We ran DFT (PBEsol) on Hf2ZrCN2 (I4mm, no. 107) (remark: without LO-TO splitting) and found that its highest zone-center phonon is 577 cm-1.
When a (100) film of SiO2 (about 10 Å thick, with S for the outermost O) is calculated with HSE06@PBE, the theoretical band gap is 1.7 eV.
When the (001) surface of SnS2 (Fd-3m) (13.2 Å film) is calculated with DFT (PBE), the mean distance to the nearest neighbour is 2.556 Å, the distance between the film's outermost nuclei is 11.05 Å and the shortest distance between two atoms is 2.487 Å.
We ran DFT (r2SCAN) on ReMo2O9 (P-3m1, no. 164) and found that its density is 5.338 g/cm³, its mean distance to the nearest neighbour is 1.877 Å, its lattice constant a is 5.351 Å, its lattice constant c is 6.550 Å and its mean distance from Mo to its 6 nearest neighbours is 1.901 Å.